Calculated properties

formula	system	functional	remark	ETS relative to the separated reactants [eV]	activation barrier from the adsorbed state [eV]
a-HfO2 (6.7 OH/nm²)	reaction [C3H3N2]H* + Hf(NMe2)4 → [C3H3N2]Hf(NMe2)3* + HNMe2 (Hf(NMe2)4 = tetrakis(dimethylamido)hafnium) at a full inhibitor layer of imidazole (bound by imidazole + OH* → C3H3N2* + H2O; 3.3 per nm²), less one molecule per cell,, in-plane cell area 1.19 nm²	rev-vdW-DF2//r2SCAN+rVV10	not checked against measurements; an unconfirmed saddle; one patch of a glass that a learned potential made; other bonds change too	-1.07	-0.02
clean W(110) surface	reaction [C5H14NSi]* + Y(MeCp)3 → MeCp* + [C5H14NSi]Y(MeCp)2* (Y(MeCp)3 = tris(methylcyclopentadienyl)yttrium) at a full inhibitor layer of (dimethylamino)trimethylsilane (bound by SiMe3(NMe2) → SiC5H14N* + ½ H2; 2.0 per nm²), in-plane cell area 1.48 nm²	rev-vdW-DF2//r2SCAN+rVV10	not checked against measurements; from a constrained structure, not a true saddle	1.29	1.95